Computed values

When (cyclopentadienyl)tris(dimethylamido)hafnium adsorbed on a full inhibitor layer of (dimethylamino)trimethylsilane (bound by SiMe3(NMe2) → SiC5H14N* + ½ H2; 1.9 per nm²), less one molecule per cell, on clean ruthenium (0001) surface (1.57 nm² supercell) is calculated with rev-vdW-DF2//r2SCAN+rVV10 (remark: not checked against measurements), the molecular adsorption energy (negative if bound) is -1.67 eV.
When near-interfacial H_i defect in an a-Al$_{2}$O$_{3}$/a-InGaZnO$_{4}$ stack (depth of 1.7 Å in amorphous InGaZnO$_{4}$ from interface 1, 1 O neighbor(s) in charge state +1, 2 In neighbor(s) in charge state -1) is calculated with TASK (remark: one site in one model; shallow levels aren't counted; its depth differs with its charge), the stable charge with the Fermi level at the VBM of amorphous InGaZnO4 is 1 e and the stable charge with the Fermi level at the CBM of amorphous InGaZnO4 is -1 e.
When the third transition state in the aqueous oxidation of the Ge-Si bond of Ge(SiH3)(OH)2-SiH3 (a cluster model of SiGe) by HO2⁻ (2 further explicit waters, etchant at 1 mol/L, multistep oxidation; at this point: Ge-Si breaks) is calculated with B3LYP-D4/C-PCM, the Ge-Si distance (bond to the leaving group) is 2.897 Å and the magnitude of the imaginary frequency is 41 cm-1.
We ran rev-vdW-DF2 on SiHN(CH$_{3}$)$_{2}$ adsorbed on the Co/Si termination of CoSi$_{2}$(110) and found that its shortest bond from adsorbate Si to surface Co is 2.23 Å, its shortest bond from adsorbate Si to surface Si is 2.53 Å, its C-N bond length within the adsorbate is 1.46 Å, its N-Si bond length within the adsorbate is 1.72 Å and its Si-H bond length within the adsorbate is 1.49 Å.
We ran GGA-PBEsol on monoclinic (P21/c) HfO2 with In on 6.25% of the cation sites and compensating vacancies on 1.56% of the O sites (stress-free, one quasi-random Hf30In2O63 cell) (remark: not checked against measurements) and found that its shortest edge of the pseudocubic cell is 5.110 Å, its middle edge of the pseudocubic cell is 5.175 Å and its longest edge of the pseudocubic cell is 5.284 Å.
We ran PBEsol on HSE06 geometries on a $\mathrm{B_{Si}}$-$\mathrm{Al_{Si}}$ pair in low quartz (SiO$_{2}$) (charge -1, spin 1/2, about C1 symmetry, nucleus: Al with 4 O at 1.70 to 1.84 Å, part of the defect, 1.84 Å from the atom with the most spin) (remark: HSE06, which gave the structure, may spread the hole too far) and found that its quadrupole coupling eQVzz/h of ²⁷Al is 7.98 MHz and its net spin on the atom (in its Voronoi cell) is -0.003 electrons.
When dissociative electron capture by gaseous TeI$_{3}$ to give TeI$_{2}$⁻ and atomic iodine is calculated with B2GP-PLYP-D3(BJ)//ωB97X-D3(BJ) (remark: not checked against measurements), the thermochemical threshold energy at 0 K is -1.98 eV.
We ran r2SCAN+rVV10 on polar orthorhombic HfO$_{2}$ (space group 29) with cation-site Sc at 6.25% and compensating O vacancies on 1.56% of the O sublattice ((111)-oriented film, ε = -2% (biaxial), one Hf$_{30}$Sc$_{2}$O$_{63}$ special quasirandom structure, monodomain, x1 along the long cell axis, x3 along P referenced to fluorite) (remark: not checked against measurements) and found that its piezoelectric constant d33,f of a clamped film (along its normal) is -2.28 pm/V.
When the reaction H2O* + O* → 2 OH* on IrAl(110) is calculated with non-spin-polarized r2SCAN+rVV10//rev-vdW-DF2 in VASP (remark: the same calculation in rev-vdW-DF2 missed its lab check; these minima needn't be the lowest), the forward barrier from the local minimum just before the transition state is 0.093 eV and the reverse barrier from the local minimum just after the transition state is 0.213 eV.
When a surface Zn atom (bonded to 3 O, and to 2 F of the adsorbate; 3.1 Å below the adsorbate-free surface's top heavy atom) beside reacted F2 (split into F (on Ga and Zn) and F (on Zn)) on clean amorphous InGaZnO$_{4}$ surface (adsorbed at a surface density of 0.86 × 10¹⁴ per cm²) is calculated with r2SCAN ΔSCF on r2SCAN+rVV10 geometries (remark: its lab check passed, but had no case like this; one small patch, and a learned potential made the glass; other products may be lower), the core-level Zn 2p3/2 binding-energy shift (relative to the substrate's own line) is 0.46 eV, the initial-state part of the Zn 2p3/2 shift (relative to the substrate's own line) is -0.09 eV and the final-state (screening) part of the Zn 2p3/2 shift (relative to the substrate's own line) is 0.55 eV.
When the gas-phase dissociative electron attachment e⁻ + C4F10 → n-C3F7 + CF3⁻ (parent molecule: decafluorobutane) is calculated with r2SCAN-D4//ωB97X-D3(BJ) (remark: not checked against measurements), the thermochemical threshold energy at 0 K is 2.01 eV.
We ran RPBE//r2SCAN+rVV10 on the reaction SiH3Cl(g) → SiH3* + Cl* (dissociative adsorption) at the two atoms of one dimer (bare Ge and bare Ge) on otherwise H-covered Si(001)-2×1 (2.36 nm² cell) (remark: r2SCAN+rVV10 missed its lab check on barriers) and found that its activation barrier (from the adsorbed state) is 0.48 eV, its transition-state energy (relative to the separated reactants) is 0.54 eV, its reverse barrier is 1.52 eV and its overall barrier (largest rise from any state to a later one) is 0.54 eV.
We ran HSE on a $\mathrm{Va_{Si}}$-$\mathrm{C_{Si}}$ pair in Si (lowest formation energy configuration for each q) (remark: the spin is unsure; it may have changed its form; a charge isn't stable at this strain) and found that its transition level above the valence band top at -2% biaxial strain in the (001) plane in the most favourable orientation (+1/0) is -0.016 eV.
We ran r2SCAN+rVV10 on a free-standing (001) film of 3 cation layers cut from polar orthorhombic (Pca21) Hf0.5Zr0.5O2 (polar axis c, Hf and Zr in alternate planes, bare) (remark: not checked against measurements; it may have no barrier to the lower form; only metastable; the k-mesh can miss a band edge) and found that its electron affinity (from the bulk band edge, polarization's positive face) is 1.73 eV and its electron affinity (from the bulk band edge, polarization's negative face) is 4.12 eV.
We ran harmonic transition-state theory on RPBE//rev-vdW-DF2 on the elementary step MoO2(NH2)Br2* → MoO2(HBr)(NH)Br* on β-Mo2N(001) with Mo/N termination and found that its log10 of the forward rate constant in s⁻¹ (200 °C) is -1.5, its log10 of the forward rate constant in s⁻¹ (300 °C) is 1.1, its log10 of the forward rate constant in s⁻¹ (400 °C) is 3.0 and its log10 of the backward rate constant in s⁻¹ (300 °C) is 12.2.
When a 4-atom Cu cluster on bare Ge(100), with buckled dimers (p(2×2)) (unreacted with the surface) is calculated with GGA-PBEsol (remark: the same calculation in r2SCAN+rVV10 missed its lab check; may include a change of the surface itself; an atom lies within the surface), the energy of the heaped or upright form less the flat-lying form is -0.05 eV.
We ran scalar-relativistic r2SCAN on an isolated Ta⁰–Pt⁰ atom pair (lowest state found, impact parameter b = 0, vs. E$_{cm}$) (remark: not checked against measurements) and found that its distance of closest approach (at 300 eV) is 0.992 Å, its distance of closest approach (at 1000 eV) is 0.766 Å and its distance of closest approach (at 3000 eV) is 0.582 Å.
When perovskite-type SrTiO$_{3}$ in which barium replaces 5 of the strontium atoms in 8 formula units (stress-free SQS, one configuration, sp. gr. Cm, pseudocubic c ≥ b ≥ a) is calculated with LDA (remark: not checked against measurements; the cell is polar, so this may be a frozen ferroelectric's response; omits the quantum motion that keeps real SrTiO3 non-polar; includes local shifts around the defects), the ionic polarization from formal charges is 13.9 μC/cm².
When Ti on C's site in 3C-SiC in F-43m is calculated with r²SCAN, the Bader charge of the Ti atom (defect charge +3) is 1.29 e, the Bader charge of the Ti atom (defect charge +2) is 1.24 e, the Bader charge of the Ti atom (defect charge +1) is 1.16 e and the Bader charge of the Ti atom (defect charge 0) is 1.02 e.
When the gas-phase dissociative electron attachment e⁻ + TiH2F2 → TiHF2⁻ + H is calculated with ωB97M-V//ωB97X-D3(BJ) (remark: not checked against measurements), the thermochemical threshold energy at 0 K is 1.19 eV.
When an O atom (bonded to 4 In; 2.82 Å from the defect) at interstitial H (charge -1; as H on metal; nearest metals Zn at 1.6 Å, In at 2.0 Å, In at 3.3 Å, Ga at 3.4 Å and In at 3.6 Å) in amorphous In-Ga-Zn oxide (In:Ga:Zn = 2:2:1) is calculated with LAK on r2SCAN geometries (remark: such values missed their lab check; a learned potential made the glass; usually not the lowest form at this charge; includes a lasting rearrangement of the glass), the quadrupole coupling C_Q of ¹⁷O is 1.17 MHz.
When hydrogen interstitial (H_i) in a-In-Ga-Zn-O with In:Ga:Zn = 3:1:2 (average over sites) is calculated with HSE (remark: a learned potential made the glass; not checked against measurements; leaves out levels buried in the valence band, so may be too shallow; some of its traps are shallow in r2SCAN, and may ionise in a larger cell), the filled Kohn-Sham defect level relative to the conduction band minimum (charge -1, as a hydroxyl beside two trapped electrons) is -0.57 eV.
We ran B2GP-PLYP-D3(BJ)//ωB97X-D3(BJ) on the gas-phase ion-pair formation e⁻ + TaEtCl2 → TaCl2⁻ + C2H5⁺ + e⁻ (remark: not checked against measurements; a ground state's spin is unsure) and found that its thermochemical threshold energy at 0 K is 9.41 eV.
We ran rev-vdW-DF2 on the conversion of adsorbed MoO(OH)I$_{2}$ and adsorbed hydrogen into adsorbed MoOI$_{2}$ and adsorbed H$_{2}$O on Mo(110) (remark: this method puts whole depositions too far uphill) and found that its reaction energy (each species adsorbed separately) is 1.21 eV.
When the gas-phase dissociative ionization e⁻ + SnMeF2 → SnF2⁺ + CH3 + 2 e⁻ is calculated with CCSD(T)//ωB97X-D3(BJ) (remark: not checked against measurements), the thermochemical threshold energy at 0 K is 11.87 eV.
We ran RPBE//rev-vdW-DF2 on Ti(HBr)(NH$_{2}$) adsorbed on the N/Ti termination of TiN(100) (remark: the same calculation in rev-vdW-DF2 missed its lab check; some starts fell apart, so it may be short-lived) and found that its formation energy (against Ti(s), HBr(g), NH3(g) and H2(g)) is 0.59 eV.
When V_O + H near the interface of a-Al$_{2}$O$_{3}$ on a-InGa$_{3}$Zn$_{2}$O$_{8}$ (1.2 Å from interface 1 on the amorphous Al$_{2}$O$_{3}$ side) is calculated with HSE (remark: one site in one model; the passivant doesn't stay bonded at the defect; includes a wider rearrangement of the stack; its depth differs with its charge; this method missed its lab check), the transition level above valence band of amorphous InGa3Zn2O8 (+3/+1) is 2.84 eV.
We ran r2SCAN ΔSCF on r2SCAN+rVV10 geometries on a Si atom (bonded to 4 Cl, and to O of the surface) of intact adsorbed SiCl4 on hydroxylated m-HfO$_{2}$($\bar{1}$11) with terminal and bridging OH coverages of 2.3 and 2.3 nm⁻² (adsorbed at a surface density of 0.76 × 10¹⁴ per cm²) (remark: not checked against measurements; at best metastable, as a reacted form is lower) and found that its core-level Si 2p3/2 binding-energy shift (relative to Si bonded to 4 Cl in gaseous SiCl4) is -1.34 eV, its initial-state part of the Si 2p3/2 shift (relative to Si bonded to 4 Cl in gaseous SiCl4) is -0.11 eV and its final-state (screening) part of the Si 2p3/2 shift (relative to Si bonded to 4 Cl in gaseous SiCl4) is -1.23 eV.
We ran r2SCAN-D4//ωB97X-D3(BJ) on RuI(CO)⁻ formation from gaseous RuI(CO)$_{2}$ by electron-induced dipolar dissociation with loss of CO⁺ (remark: not checked against measurements) and found that its thermochemical threshold energy at 0 K is 13.65 eV.
When wurtzite GaN with La on 16.7% of the cation sites ((0001) film at +2% biaxial strain, one quasi-random Ga40La8N48 cell, lowest unconstrained path found for polarization reversal in 48 formula units) is calculated with HSE06 on r2SCAN+rVV10 geometries (remark: not checked against measurements), the switching barrier is 55.6 meV per formula unit.
When gaseous Co(iPr-amd)⁻ (quartet, anion of: (N,N'-diisopropylacetamidinato)cobalt) is calculated with r2SCAN-D4//ωB97X-D3(BJ) (remark: the doublet is spin-contaminated, so the true gap may differ much; a ground state's spin is unsure), the electronic energy of the doublet relative to the quartet is 0.34 eV.
We ran r2SCAN+rVV10 on the reaction Zn* + 2 F* + SiI4(g) → Zn vacancy + ZnFI(g) + SiFI3(g) at a top Zn atom (originally bonded to 5 F) on (110) ZnF$_{2}$ surface (1.65 nm² surface cell) (remark: this method missed its lab check on which materials etch) and found that its overall reaction energy per atom removed is 2.52 eV.